DFT results

Formula  Case  Method  Remark  Ionization potential [eV]
InGaSe2  sheet  HSE06@PBE  doubtful  6.29
SnGe3Se4  2D sheet, +0.8% in-plane biaxial strain  HSE06@PBE  doubtful  4.79
HfSe2  sheet, -0.5% biaxial strain in its plane  r²SCAN+SOC  -  6.60
BaPbSn2F8  2D sheet, +3% in-plane biaxial strain  PBE+D3(BJ)  -  6.03
GeSb2Se2Te2  2D sheet, +0.75% in-plane biaxial strain  RPBE  doubtful  5.65
LiBiBr4  sheet, +0.5% biaxial strain in its plane  PBE  -  7.06
tin(II) oxide  2D sheet, uniaxially strained in-plane by +0.75%, normal to a shortest lattice vector  PBE  -  5.35
AlI3  sheet  HSE06+D3(BJ)  -  6.90
HgZnBr4  sheet  LDA  -  6.88
HfSnN2Cl2  2D sheet  PBEsol  doubtful  6.97
GeSc2Te4  2D sheet, uniaxial strain of +2.4% parallel to the shortest primitive vector  PBEsol  -  5.33
BiSbTe3  sheet, -1% biaxial strain in its plane  PBEsol  -  5.02
WSeTe  2D sheet  HSE06  doubtful  5.66
Bi2Br3I3  2D sheet, uniaxially strained in-plane by +4.8%, normal to a shortest lattice vector  PW91  doubtful  6.82
gallium monotelluride  2D sheet, in the unit cell of GaSe  HSE06@PBE  -  4.59
GeSe  sheet, +3% uniaxial strain along a shortest lattice vector  PW91  doubtful: the k-points may have missed a band edge, or a crossing of bands  4.79